DFT results

r²SCAN+rVV10 run on O vacancy in the interface region of SiO2 on relaxed Si0.25Ge0.75(001), 1.4 Å into the amorphous SiO2 from interface 1, total charge 0, reaction: Si-Si + H2 → Si-H + H-Si (remark: one path at one site in one model; not checked against measurements) finished: energy of the transition state relative to the neutral site alone and H2 in the gas = 2.48 eV